DFT results

crystal & space group & case & functional & remark & result \\
\hline
C54 RuAl2 & - & +2% biaxial strain in the (001) plane & GGA-PBEsol & - & atomic volume 14 Å^3/atom \\
Nb2Mn3Au & P63/mmc & - & PET-OMat-S (machine-learned potential) & - & compression modulus 179 GPa \\
Ca6Mg2N & Fm-3m & - & r2SCAN+rVV10 & doubtful: it includes the strain energy of another functional's geometry & formation energy from the elements -0.4 eV/atom \\
CuCoP2O7 & C2 & - & DFT-LDA & doubtful: it includes the strain energy of another functional's geometry & formation energy from the elements -1.8 eV/atom \\
Cd7STe6 & R3m & - & optPBE-vdW & - & calculated minimum direct band gap 0.327 eV \\
Sn2BiSbSe2S3 & Cm & - & r2SCAN meta-GGA & - & R(589 nm) 47.97 %; RI at 589 nm 3.993; optical extinction coefficient at a wavelength of 589 nm 2.401; RI at 193 nm 1.077; optical extinction coefficient at a wavelength of 193 nm 1.586 \\
Zn2InAs2 & I4/mmm & - & HSE06 hybrid DFT & - & electronic density of states near the Fermi level (within about 0.2 eV) 0.293 states/eV per atom \\
LaCuP & P63/mmc & on the lattice of LaPdP & HSE06 hybrid DFT & - & calculated bandgap 0.0 eV \\
LuGaCl6 & C2 & on the lattice of InGaCl6 & TM & - & calculated minimum direct band gap 3.919 eV \\
Bi2RuAlO6 & R-3 & - & MACE-MPA-0 (machine-learned potential) & - & formation energy from the elements -1.6 eV/atom \\
CrPt12Zn3 & P4/mmm & - & WC & - & electronic density of states near the Fermi level (within about 0.4 eV) 0.850 states/eV per atom; spin polarization near the Fermi level 15.66 %; maximum local spin moment 2.697 μB \\
Ge2Si3C7 & Amm2 & - & rev-vdW-DF2 & - & atomic volume 13 Å^3/atom \\
Mo2CrTiN4 & P-3m1 & - & BLYP & - & electronic density of states near the Fermi level (within about 0.2 eV) 0.499 states/eV per atom \\
Co7Pd2 & P-62m & - & r2SCAN meta-GGA & - & electronic density of states near the Fermi level (within about 0.2 eV) 0.832 states/eV per atom; spin polarization near the Fermi level -69.86 %; modulus of rigidity (Hill average) 22.86 GPa; Young's modulus (Voigt–Reuss–Hill average) 66.10 GPa; C11 271.8 GPa; C12 208.5 GPa \\
WMoS3Se & - & 2D form, +1% uniaxial strain in its plane, at right angles to a shortest lattice vector & HSE06 hybrid DFT & - & lattice constant a 3.179 angstrom; lattice constant b 5.571 angstrom; ⟨dNN⟩ 2.414 angstrom; z_max − z_min of the atomic positions 3.247 angstrom; shortest bond length from W to its first coordination sphere 2.395 angstrom; longest W–neighbour distance in the first coordination sphere 2.523 angstrom \\
Ta3TiMn8In4 & Pm-3m & - & GGA-PBEsol & - & atomic volume 14 Å^3/atom \\